Calculated properties

Task: estimate the binary-encounter-Bethe (BEB) theory on Hartree-Fock orbitals with an ωB97M-V threshold result for gaseous CHCl3 (name: trichloromethane) (remark: not checked against measurements).
Answer: σ_ion (total, electron impact, 12 eV) 0.0634 Å², σ_ion (total, electron impact, 15 eV) 1.16 Å², σ_ion (total, electron impact, 20 eV) 3.67 Å², σ_ion (total, electron impact, 30 eV) 7.33 Å², σ_ion (total, electron impact, 50 eV) 10.4 Å² and σ_ion (total, electron impact, 70 eV) 11.0 Å²

Q: What does r2SCAN+rVV10 give for a freestanding (101)-oriented rutile GeO₂ (P42/mnm) film 2 cation layers thick (bare) (remark: not checked against measurements; the film left that phase as it relaxed, and what it became depends on the search)?
A: The mean bond length in cation plane 1 from each surface, averaged over both sides is 1.751 Å.

Q: What does ωB97M-V//ωB97X-D3(BJ) give for gaseous Nb(NtBu)(NEt2)2⁺ (rearranged, cation of: (tert-butylimido)bis(diethylamido)niobium)?
A: The 2S+1 (ground state) is 1.

Q: What does HSE06 give for an Os-for-Si substitution in 4H-SiC (on the quasi-cubic site of Si, net spin 2 μB at charge +2 and 1 μB at charge +1) (remark: such barriers missed their lab check, and real ones can be far lower)?
A: The classical hole-capture energy barrier from the crossing of the configuration-coordinate curves, initial charge +1 is 0.01 eV and the Marcus barrier for hole capture in charge state +1 is 0.00 eV.

Q: What does harmonic transition-state theory on optB88-vdW//rev-vdW-DF2 give for the elementary step MoCl₄* → MoCl₃* + Cl* on Si-terminated MoSi₂(101̄1) (hexagonal phase) (remark: the same calculation in rev-vdW-DF2 missed its lab check on barriers; the surface itself rearranges; the barrier may be too low, as DFT didn't follow the whole path)?
A: The log10 k_fwd (s⁻¹) at 200 °C is 12.3, the log10 k_fwd (s⁻¹) at 300 °C is 12.3, the log10 k_fwd (s⁻¹) at 400 °C is 12.3, the log10 of the reverse rate coefficient in s⁻¹ per surface site at 300 °C, for unit coverages of the reacting species is 3.1 and the log10 of the reactive uptake coefficient per gas-surface collision at T = 300 °C is 0.0.

Task: estimate the HSE06 result for a B-for-Mg substitution in B1 MgO (neutral, 1 unpaired electron, B relaxed off the site).
Answer: boron–oxygen separation (3 closest O atoms neighbouring B or its initial position) 1.54 Å, B–O stretching force constant for the 3 nearest O atoms among the neighbors of B and of its initial site 7.1 eV/Å², distance r(B–O) to the 4th–6th closest O (counting the neighbours of B and those of its starting position) 2.74 Å and k_stretch(B–O) for the 4th–6th closest O to B among those adjacent to it or to its initial site -0.1 eV/Å²

Task: estimate the rev-vdW-DF2 result for the reaction CH3CHCH2* → CH3CHCH* + H* on Ru(10-11) (remark: not checked against measurements).
Answer: reaction energy E_rxn, non-interacting separate adsorbates -0.36 eV

Task: estimate the r2SCAN result for hydrogen impurity at the CSL Σ9 (221)[11̄0] symmetric tilt boundary in fcc rhodium (substituting for Rh 1.0 Å from the boundary plane, one solute atom per 0.87 nm²) (remark: this method missed its lab check; the solute relaxes over 1 Å off that site).
Answer: segregation energy relative to an interstitial site in bulk Rh (negative = favorable segregation) 0.97 eV

Task: estimate the RPBE result for Mo adatom (single) on Mo(110), top layer Mo_3Al in composition (remark: the same calculation in r2SCAN+rVV10 missed its lab check on metal adatoms; the added element's arrangement is assumed).
Answer: adatom binding energy relative to the free atom (negative = bound) -4.460 eV

Task: estimate the optB88-vdW//rev-vdW-DF2 result for the Si-terminated C49-TiSi₂(021) slab (cell edges a < c < b) with adsorbed CH₃N (remark: the same calculation in rev-vdW-DF2 missed its lab check).
Answer: formation energy referenced to gas-phase CH₄, NH₃ and H₂ -0.11 eV

Task: estimate the ωB97X-D3(BJ) result for gaseous Zn(SiH3)2⁻ (doublet, anion of: bis(silyl)zinc).
Answer: Hirshfeld charge on Zn -0.07 e, Hirshfeld charge on each silyl ligand -0.46 e, Hirshfeld spin density on Zn 0.63 and Hirshfeld spin population on each silyl ligand 0.18

Q: What does ωB97X-D3(BJ) give for the metathesis reaction TiBr₄ + SiH₂Cl₂ → TiBr₃Cl + SiH₂BrCl in the gas phase?
A: The S(products) − S(reactants) at 298 K and 1 bar is 20.7 J/(mol K) and the ΔZPE_rxn is -0.1 kJ/mol.